{"formula": "ordered Cd0.5Hg0.5Te", "sg": "P3m1", "case": "(11-20) surface, d_slab = 9.2 Å", "xc": "r2SCAN+rVV10", "ionization potential [eV]": 5.5}
{"formula": "ordered InSe0.5S0.5", "case": "ultrathin sheet", "xc": "vdW-DF-C09", "ionization potential [eV]": 6.3}
{"formula": "Ag2CaGeF8", "sg": "Cmmm", "case": "(010) surface, d_slab = 11.4 Å", "xc": "r2SCAN+SOC", "ionization potential [eV]": 6.5}
{"formula": "ordered GaTe0.5S0.5", "sg": "P63mc", "case": "ultrathin sheet, thickness of 2 layers", "xc": "LDA", "remark": "doubtful", "ionization potential [eV]": 4.5}
{"formula": "LaTaN2O", "sg": "P21/m", "case": "(010) surface, 3.9 Å film", "xc": "TM", "ionization potential [eV]": 4.2}
{"formula": "In4P3As", "case": "(11-20) film, about 10 Å thick ({110} on the underlying cubic axes)", "xc": "r2SCAN+D4", "ionization potential [eV]": 5.3}
{"formula": "Ba2TeH2", "sg": "I4/mmm", "case": "(101) surface, d_slab = 12.4 Å", "xc": "vdW-DF3-opt2", "ionization potential [eV]": 3.0}
{"formula": "GaAuTe3", "sg": "P-1", "case": "(010) surface, d_slab = 6.4 Å", "xc": "HISS", "ionization potential [eV]": 5.0}